Calculations on interstitial Na in α-Al2O3 (R-3c) (charge +1, no free-carrier scattering, 1e20 defects/cm³) with HSE06 (partly with r2SCAN force constants) + T-matrix and Boltzmann transport (remark: the same calculation in r2SCAN missed its lab check on dopants that give free carriers; the defect's scattering is probably a little low) yield a lattice thermal conductivity perpendicular to the c axis at 300 K of 31.9 W/mK and a lattice thermal conductivity along the c axis at 300 K of 33.2 W/mK.

Calculations on an O atom (bonded to 2 Ga and 1 Zn; 3.08 Å from the defect) at interstitial H (charge -1; as H on metal; nearest metals Ga at 1.6 Å, Ga at 2.4 Å, Zn at 2.4 Å, Ga at 2.8 Å and Zn at 2.9 Å) in amorphous InGaZnO_x (In/Ga/Zn molar ratio 1/3/2) with DFT (r2SCAN) (remark: not checked against measurements; a learned potential made the glass; usually not the lowest form at this charge; includes a lasting rearrangement of the glass; without the cell's charged background, about 0.2 eV higher per unit of positive charge; with the core hole its sign may differ) yield an initial-state O 1s core-level shift (CLS) from the mean O binding energy in the defect-free film of 0.04 eV and an O 1s binding energy shift without final-state effects, relative to the same atom in the absence of the defect of -0.53 eV.

Calculations on an isolated Mo adatom on a pseudomorphic Co monolayer on Rh(111) with r2SCAN+rVV10 (remark: not checked against measurements; a lower route may have been missed; the adatom is metastable, as it's lower once it enters or rearranges the surface; it's partly embedded in the top layer; the added element's arrangement is assumed) yield a minimum activation energy for surface diffusion by hopping of 0.768 eV and an E<sub>a</sub> for exchange with a surface atom of 0.488 eV.

Calculations on the gas-phase reaction BiMe2(OiPr) → BiMe2 + OiPr with PBE0-D3(BJ) (remark: not checked against measurements) yield a bond dissociation enthalpy at 298 K of 244.2 kJ mol⁻¹ and a molar reaction entropy Δ_rS_m at 298 K and 1 bar of 174 J/(mol K).

With HSE06 (partly with r2SCAN force constants) + T-matrix and Boltzmann transport, we obtain for Ge on As's site in zinc-blende InAs (F-43m) (charge -1, no free-carrier scattering, 1e20 defects/cm³) (remark: the same calculation in r2SCAN missed its lab check on dopants that give free carriers; the defect's scattering is probably a little low; the change in the bonds probably reaches beyond the atoms calculated) a mean phonon-defect scattering rate τ⁻¹ at 0.5 THz from the force-constant perturbation V<sub>K</sub> alone of 0.0064 ns⁻¹, a mean phonon-defect scattering rate τ⁻¹ at 1 THz from the force-constant perturbation V<sub>K</sub> alone of 0.23 ns⁻¹, a mean phonon-defect scattering rate τ⁻¹ at 1.5 THz from the force-constant perturbation V<sub>K</sub> alone of 10 ns⁻¹ and a mean phonon-defect scattering rate τ⁻¹ at 2 THz from the force-constant perturbation V<sub>K</sub> alone of 9.6 ns⁻¹.

Calculations on the reaction Mo(CO)(NO)* → Mo(CO)* + NO* on Mo(111) with RPBE//rev-vdW-DF2 (remark: this method puts whole depositions too far uphill) yield a surface reaction energy ΔE, each adsorbate in its own cell of 0.36 eV.

Calculations on the removal of one surface atom as GaF3(g) on F-covered GaN(10-10) at a coverage of 6.1 F atoms/nm², starting from the clean surface (0.99 nm² cell) with RPBE//r2SCAN+rVV10 (remark: not checked against measurements; a rebuilt layer, which a real surface needn't reach; an upper bound) yield a lowest-energy removal cost among the sites examined, any ligands taken off the surface of 2.32 eV.

Calculations on the band of the antisymmetric N-H stretch of hydrogen-bonded NH2 bonded to Si (one mode per cell) at the reacting site after the step N-H* + Hf(MeCp)2Me(OMe) → N-Hf(MeCp)2(OMe)* + CH4 on β-Si<sub>3</sub>N<sub>4</sub>(0001) with 6.0 NH<sub>2</sub>/nm² and 6.0 NH/nm² (1.5 nm² cell) with r2SCAN+rVV10 (remark: such values missed their lab check in r2SCAN+rVV10; the product may have lower forms) yield a harmonic wavenumber of 3601 cm⁻¹ and a harmonic frequency ω of the deuterated analog (D for H) of 2654 cm⁻¹.